Computed values

At the DD-RSH-CAM + a hydrogenic model with r²SCAN's band mass level, Bi_Si in beta-MoSi2 (P6222) (remark: an unsure finite-size correction; spin-orbit coupling matters here, and is left out; this method missed its lab check) shows an E(0/+) - E_VBM of 0.36 eV and an E_CBM - E(0/+) of 0.00 eV.

According to HSE06-D3(BJ)//r²SCAN+rVV10, the reaction Ru(tmm)(CO)3 → Ru(tmm)(CO)2* + CO (Ru(tmm)(CO)3 = tricarbonyl(trimethylenemethane)ruthenium) at a full inhibitor layer of bis(dimethylamino)dimethylsilane (bound by SiMe2(NMe2)2 + H* → SiC4H12N* + C2H7N; 3.1 per nm²), less one molecule per cell, on amorphous Ta2O5 with 4.7 OH/nm² (surface cell area 1.27 nm²) (remark: not checked against measurements; one patch of a glass that a learned potential made; other bonds change too; the slab has a lower form) has a transition-state energy relative to the separated reactants of 1.33 eV, an E_a from the adsorbed state of 1.89 eV, an inhibitor-induced shift in transition-state energy (inhibited minus uninhibited surface, each at its best site) of 0.68 eV, a ΔE_r for forming the adsorbed products from the non-interacting reactants of 1.02 eV and a reaction energy from the separated reactants to the separated products of 1.14 eV.

At the DFT (r2SCAN) level, polar o-Hf0.5Zr0.5O2 (Pca2_1) with a cation sublattice that is 12.5% Nb and 3.12% vacant, the vacancies compensating the Nb (zero stress, single Zr14Hf13Nb4O64 SQS, homogeneous polarization switching via the tetragonal phase) (remark: not checked against measurements; the tetragonal structure is no minimum here, so the path may pass by others) shows a polarisation switching barrier of 50.7 meV per formula unit, an energy difference between the reversed and initial states at fixed dopant positions of 5.3 meV per formula unit and a switched charge density along c divided by two (P_s) of 52.0 μC/cm².

According to HISS + transition-state theory with a kT/h prefactor, a regular O atom near the interface of amorphous Al2O3 on bixbyite In2O3(001) (5.1 Å into the amorphous Al2O3 from interface 2, total charge +1, reaction: O-H → H on another O, sought towards the channel's middle) (remark: one path at one site in one model; the reactants have a lower arrangement; not checked against measurements) has an order of magnitude, log10(k/s⁻¹), of the forward rate with zero-point vibrational energy correction at 125 °C of 8.3 and an order of magnitude, log10(k/s⁻¹), of the forward rate with zero-point vibrational energy correction at 400 °C of 10.4.

At the r²SCAN with HSE06 band edges + a polaron self-interaction correction level, Al on Hf's site in HfZrO4 (P-1) (an ordered alloy, in the growth that favours it most, with chemical potentials relative to the elements of -6.62 eV for Al and -9.21 eV for Hf) (remark: not checked against measurements) shows a defect formation energy of the 0 charge state for E_F at the valence band edge of 2.70 eV.

At the hybrid DFT (HSE06) level, interstitial Na in alpha-quartz SiO2 (P3221) (in its lowest form at each charge) (remark: not checked against measurements) shows a formation enthalpy change ΔH_f of the defect (q = +1, E_F = E_VBM) at -1.5% hydrostatic volumetric strain of 43 meV, a formation enthalpy change ΔH_f of the defect (q = +1, E_F = E_VBM) at +1.5% hydrostatic volumetric strain of -33 meV, a formation enthalpy change of the defect in charge state +1 with -2% equibiaxial strain in the (001) plane, Fermi energy at the valence-band edge of 161 meV, a formation enthalpy change of the defect in charge state +1 with +2% equibiaxial strain in the (001) plane, Fermi energy at the valence-band edge of -103 meV, a ΔE_form (-1% strain, uniaxial stress ∥ [100], q = +1, E_F at VBM, most stable orientation) of 2 meV and a ΔE_form (+1% strain, uniaxial stress ∥ [100], q = +1, E_F at VBM, most stable orientation) of -34 meV.

At the ωB97M-V//ωB97X-D3(BJ) level, the gas-phase dissociation SnCl2(NMe2)2⁺ → SnCl2(NMe2)⁺ + NMe2 (remark: not checked against measurements) shows a dissociation energy at 0 K of 2.31 eV.

According to detailed balance with unit sticking on optB88-vdW//rev-vdW-DF2, adsorbed cyclo-C(CHCH3)CHCHCHCH on the (10-11) surface of ruthenium (remark: the same calculation in rev-vdW-DF2 missed its lab check on binding energies) has a log10 k_des (s⁻¹) at 200 °C of -20.7, a log10 k_des (s⁻¹) at 300 °C of -13.8 and a log10 k_des (s⁻¹) at 400 °C of -8.9.